Calculated properties

DD-PBE0 on r2SCAN geometries run on amorphous MgAl₂O₄ with one added Rh atom, energetically preferred site of each cell, arithmetic mean over cells (remark: not checked against measurements; a learned potential made the glass) finished: transition level above valence band (+3/+2) = 2.54 eV, transition level above valence band (+2/+1) = 3.25 eV, transition level above valence band (+1/0) = 4.70 eV, transition level above valence band (0/-1) = 4.95 eV
r2SCAN meta-GGA run on wurtzite ZnO (P6₃mc, no. 186), P on the O site (P(O)), net spin moment: 1 μB for charge +2, 0 μB for charge +1 (remark: one charge is never the lowest (negative U); the spin is unsure; this method missed its lab check) finished: transition level above valence band (+2/+1) = 0.31 eV, transition level below conduction band (+2/+1) = 0.95 eV